Formula, Symmetry, System, Functional, Remark, Result
BaOSSr, "I4̄m2, tetragonal", -, SG4, -, Γ-point frequency of the computational cell's topmost phonon branch 362.2 1/cm
Pb₂S₂SeSn₂Te, "Amm2, orthorhombic", -, rVV10, -, Γ-point frequency of the computational cell's topmost phonon branch 239.8 1/cm
C₂GaInSc₄Y₂, "I4/mmm, tetragonal", -, GGA-PBEsol, -, Γ-point frequency of the computational cell's topmost phonon branch 538.6 1/cm; enthalpy of mixing ΔH_mix from the P4/mmm end members YSc₂InC and YSc₂GaC 3.026 meV per atom; Voigt-Reuss-Hill Poisson ratio ν_VRH 0.183; polycrystalline longitudinal elastic wave velocity v_l 6.467 km/s; shear sound speed (polycrystalline) 4.028 km/s; Debye temperature Θ_D from the average sound velocity 491.3 K
CsLiRbSb, "P2₁/m, monoclinic", -, GGA-PBEsol, -, Γ-point frequency of the computational cell's topmost phonon branch 436.1 1/cm; median energy of optical transitions 2.734 eV; enthalpy of mixing ΔH_mix from the Cmcm end members Cs₂LiSb and Rb₂LiSb -0.315 meV per atom
WO2F2, -, sheet, r²SCAN, doubtful, Γ-point frequency of the computational cell's topmost phonon branch 971.8 1/cm
BaPbCu2Te4, Imma, -, MACE-MPA-0 (machine-learned potential), -, Γ-point frequency of the computational cell's topmost phonon branch 158.0 1/cm
H6InGaN2F6, Cm, -, SevenNet-l3i5 (machine-learned potential), -, Γ-point frequency of the computational cell's topmost phonon branch 3418 1/cm; enthalpy of mixing ΔH_mix from the Aem2 end members H₃GaNF₃ and H₃InNF₃ -2.197 meV per atom
Ba₂CaO₁₂PbTi₄, "Fmm2, orthorhombic", -, GGA-PBEsol, -, Γ-point frequency of the computational cell's topmost phonon branch 776.0 1/cm
AgBi₂NaO₁₆W₄, "Cm, monoclinic", -, MACE-MPA-0 (machine-learned potential), -, Γ-point frequency of the computational cell's topmost phonon branch 855.9 1/cm; enthalpy of mixing ΔH_mix from the C2/m end members AgBiW₂O₈ and NaBiW₂O₈ -0.127 meV per atom
Br₂Cl₄MnTl₂, "I4/mmm, tetragonal", -, GGA-PBEsol, -, Γ-point frequency of the computational cell's topmost phonon branch 344.8 1/cm; maximum spin magnetic moment on a single atom 2.817 Bohr magnetons; MAE (positive for easy axis) -0.059 meV per atom; K_MCA (> 0 for an easy axis) -0.370 MJ/m³; orbital contribution to the magnetic moment of the most magnetic element -0.005 Bohr magnetons; enthalpy of mixing ΔH_mix from the Fm3̄m end members Tl₂MnBr₆ and Tl₂MnCl₆ 0.329 meV per atom
CoIn₂Mg₂, "P4/mmm, tetragonal", -, PET-OMat-S (machine-learned potential), -, Γ-point frequency of the computational cell's topmost phonon branch 371.8 1/cm
Al₅CoCuNiPt₂, "Amm2, orthorhombic", -, SevenNet-0 (machine-learned potential), doubtful: it relaxed to a cell whose proportions differ from the given one's by over 8%, Γ-point frequency of the computational cell's topmost phonon branch 349.0 1/cm; enthalpy of mixing ΔH_mix from the Amm2 end members Co₂Pt₂NiAl₅ and Cu₂Pt₂NiAl₅ -3.272 meV per atom
Hg2Zn4S2Te3Se, Cm, -, MACE-MPA-0 (machine-learned potential), -, Γ-point frequency of the computational cell's topmost phonon branch 274.8 1/cm; enthalpy of mixing ΔH_mix from the P3m1 end members HgZn₂SSe₂ and HgZn₂STe₂ 3.495 meV per atom
As₃Cl₃S₂Se, "R3, rhombohedral", -, MACE-MPA-0+D3(BJ) (machine-learned potential), -, Γ-point frequency of the computational cell's topmost phonon branch 309.4 1/cm; enthalpy of mixing ΔH_mix from the P3m1 end members AsSeCl and AsSCl -1.993 meV per atom
Li₄O₆TiZr, "C2, monoclinic", -, rigid-ion Morse (force field), -, Γ-point frequency of the computational cell's topmost phonon branch 841.6 1/cm; enthalpy of mixing ΔH_mix from the C2/c end members Li₂TiO₃ and Li₂ZrO₃ -0.996 meV per atom
Si₈Ta₅Ti₃, "Cm, monoclinic", -, PET-OMAD-S (machine-learned potential), -, Γ-point frequency of the computational cell's topmost phonon branch 472.5 1/cm; enthalpy of mixing ΔH_mix from the Pnma end members TiSi and TaSi -17.75 meV per atom
Pd2TeSeO6, Cm, -, r2SCAN+rVV10, -, Γ-point frequency of the computational cell's topmost phonon branch 792.0 1/cm
Cu₈Ge₂La₄PSb₅, "I4̄2m, tetragonal", -, MACE-MPA-0 (machine-learned potential), -, Γ-point frequency of the computational cell's topmost phonon branch 237.2 1/cm; enthalpy of mixing ΔH_mix from the P4̄m2 end members La₂Cu₄GeSb₃ and La₂Cu₄GeP₃ -5.165 meV per atom
MoSiGe, P3212, -, GGA-PBEsol, -, Γ-point frequency of the computational cell's topmost phonon branch 358.9 1/cm; median energy of optical transitions 2.424 eV; enthalpy of mixing ΔH_mix from the P6222 end members MoSi₂ and MoGe₂ 28.00 meV per atom; G_H 136.3 GPa; VRH-averaged elastic modulus E 333.3 GPa; Voigt-Reuss-Hill Poisson ratio ν_VRH 0.222
MnFe4Ge3, Im-3m, -, GGA-PBEsol, -, Γ-point frequency of the computational cell's topmost phonon branch 315.6 1/cm; Voigt-Reuss-Hill Poisson ratio ν_VRH 0.283; polycrystalline longitudinal elastic wave velocity v_l 6.529 km/s; shear sound speed (polycrystalline) 3.591 km/s; Debye temperature Θ_D from the average sound velocity 531.9 K
La₂Si₂O₇ (lanthanum pyrosilicate), "P4₃2₁2, tetragonal", -, r²SCAN, -, Γ-point frequency of the computational cell's topmost phonon branch 992.0 1/cm
InN₂Sc, "P3m1, trigonal", -, GGA-PBEsol, -, Γ-point frequency of the computational cell's topmost phonon branch 577.2 1/cm
Ag₃Au₃In₄Pd₃Sn₂, "R3, rhombohedral", -, PET-OMat-S (machine-learned potential), -, Γ-point frequency of the computational cell's topmost phonon branch 179.0 1/cm
AsNZr₂, "P4/mmm, tetragonal", -, PET-OMAD-S (machine-learned potential), -, Γ-point frequency of the computational cell's topmost phonon branch 365.3 1/cm
Bi₃In₈P₅, "C2, monoclinic", -, PET-OMat-S (machine-learned potential), -, Γ-point frequency of the computational cell's topmost phonon branch 296.8 1/cm
FeSb₃SeTe₃Y₈, "R3̄m, rhombohedral", -, SevenNet-l3i5 (machine-learned potential), -, Γ-point frequency of the computational cell's topmost phonon branch 165.5 1/cm; enthalpy of mixing ΔH_mix from the R3̄m end members Y₈FeSb₃Te₄ and Y₈FeSb₃Se₄ 37.52 meV per atom
Mo₂Ta, "Fd3̄m, cubic", -, GGA-PBEsol, -, Γ-point frequency of the computational cell's topmost phonon branch 370.5 1/cm; Voigt-Reuss-Hill Poisson ratio ν_VRH 0.395; polycrystalline longitudinal elastic wave velocity v_l 5.124 km/s; shear sound speed (polycrystalline) 2.139 km/s; Debye temperature Θ_D from the average sound velocity 282.2 K
BiHgI₃Zn₂, "Pm, monoclinic", -, SevenNet-0 (machine-learned potential), -, Γ-point frequency of the computational cell's topmost phonon branch 182.1 1/cm
CsK₃N₈V₄, "P4̄m2, tetragonal", -, MACE-MPA-0 (machine-learned potential), -, Γ-point frequency of the computational cell's topmost phonon branch 996.7 1/cm
BrCsFeI₂, "C2/m, monoclinic", -, SevenNet-l3i5 (machine-learned potential), doubtful: it relaxed to a cell whose proportions differ from the given one's by over 8%, Γ-point frequency of the computational cell's topmost phonon branch 245.8 1/cm
Ge₂O₉PbSi₂, "Ama2, orthorhombic", -, MACE-MPA-0 (machine-learned potential), -, Γ-point frequency of the computational cell's topmost phonon branch 1028 1/cm
IrO₄W, "I4₁md, tetragonal", -, PET-OMat-S (machine-learned potential), -, Γ-point frequency of the computational cell's topmost phonon branch 704.0 1/cm